Simulation summary

tetragonal K2CsAsO4 in I-42m by DFT-PBEsol → E_form -1.7 eV per atom
orthorhombic chromium tetraphosphide in Immm by SCAN+rVV10 (remark: doubtful) → E_form 0.1 eV per atom
chalcopyrite copper aluminum diselenide by r2SCAN+D3(BJ) → E_form -0.7 eV per atom
Hf2ZrTe5Se in Cm by DFT (LDA) (remark: doubtful: it includes the strain energy of another functional's geometry) → E_form -0.9 eV per atom
cubic LiAu2Si (lithium gold silicide) in Fm-3m by RPA@r2SCAN → E_form -0.2 eV per atom
trigonal VTi3C2P2 in P3m1 by DFT-r2SCAN → E_form -1.1 eV per atom
tetragonal AlNaCs2Br5F in I4mm by DFT-r2SCAN → E_form -2.1 eV per atom
trigonal ScAuSe2 (scandium gold selenide) in P-3m1 by MACE-MPA-0+D3(BJ) (machine-learned potential) → E_form -0.9 eV per atom